First-principles data

When Cr4Co3IrC2 [Cm] is calculated with DFT-r2SCAN (remark: doubtful: it includes the strain energy of another functional's geometry), the mixing energy relative to Cr₂Ir₂C and Cr₂Co₂C in the R3̄m structure is 10.69 meV per atom. When Cr2CoIrC [C2/m] is calculated with DFT-r2SCAN (remark: doubtful: it includes the strain energy of another functional's geometry), the mixing energy relative to Cr₂Ir₂C and Cr₂Co₂C in the R3̄m structure is 39.56 meV per atom.